First-principles data

Al1 Au3 Sr2 Zn4 in P-4m2, no. 115 by r2SCAN -> width of the hyperbolic frequency range 0.00 eV, mean interband ε″ (800–2500 nm) 37
LaPtGa in P-6m2 by r2SCAN -> width of the hyperbolic frequency range 0.00 eV, mean interband ε″ (800–2500 nm) 38
Al1 Pd3 Zr2 in P6_3/mmc, no. 194 by r2SCAN -> width of the hyperbolic frequency range 0.00 eV, mean interband ε″ (800–2500 nm) 52
Ca8 Cu1 In2 in C2/m, no. 12 by r2SCAN -> width of the hyperbolic frequency range 0.00 eV, mean interband ε″ (800–2500 nm) 32
Ru1 Ta3 in P4/mmm, no. 123 by r2SCAN -> width of the hyperbolic frequency range 0.00 eV, mean interband ε″ (800–2500 nm) 47
Au1 Cu1 Ga1 in Ama2, no. 40 by r2SCAN -> width of the hyperbolic frequency range 0.00 eV, mean interband ε″ (800–2500 nm) 36
BaLa2Ni4Ga2 in C2/m by r2SCAN -> width of the hyperbolic frequency range 0.00 eV, mean interband ε″ (800–2500 nm) 36
Ag2 In3 Ni1 Y3 in P-62m, no. 189 by r2SCAN -> width of the hyperbolic frequency range 0.00 eV, mean interband ε″ (800–2500 nm) 31